First-principles data

Compound & Symmetry & System & Method & Remark & Result \\
\hline
non-crystalline SiO2 carrying 4.1 OH per nm² of surface & - & C atom (in a molecule with no bond to the surface; bonded to 3 H and O; one of 3 alike) of intact adsorbed SiPh(OMe)3, θ = 0.69 nm⁻² & r2SCAN ΔSCF on r2SCAN+rVV10 geometries & not checked against measurements; one small patch, and a learned potential made the glass; the surface is metastable, as it has a lower form & core-level C 1s binding-energy shift (relative to C bonded to 3 H and O in gaseous SiPh(OMe)3) 0.07 eV; initial-state part of the C 1s shift (relative to C bonded to 3 H and O in gaseous SiPh(OMe)3) 0.70 eV; final-state (screening) part of the C 1s shift (relative to C bonded to 3 H and O in gaseous SiPh(OMe)3) -0.63 eV \\
Ru & P63/mmc & Co impurity & RPBE on r2SCAN geometries & the same calculation in r2SCAN missed its lab check on differences between solutes & activation energy for vacancy-mediated diffusion at equilibrium, referenced to the most stable site 4.46 eV \\
neutral Cs atom interacting with a neutral Hf atom in vacuum & - & spin-polarized (unrestricted), lowest state found & scalar-relativistic Hartree-Fock & unlike r2SCAN's & net unpaired electron count at an internuclear distance of 0.5 Å 3; net unpaired electron count at an internuclear distance of 0.9 Å 3; net unpaired electron count at an internuclear distance of 1 Å 3; net unpaired electron count at an internuclear distance of 1.2 Å 3; net unpaired electron count at an internuclear distance of 1.3 Å 5; net unpaired electron count at an internuclear distance of 1.5 Å 5 \\
RuCl4* + AlH3* → AlH3Cl* + RuCl3* on RuAl(100) (Al termination) & - & - & harmonic transition-state theory on RPBE//rev-vdW-DF2 & - & log10 of the forward rate constant in site⁻¹ s⁻¹ at 200 °C and unit coverages 4.8; log10 of the forward rate constant in site⁻¹ s⁻¹ at 300 °C and unit coverages 6.2; log10 of the forward rate constant in site⁻¹ s⁻¹ at 400 °C and unit coverages 7.3 \\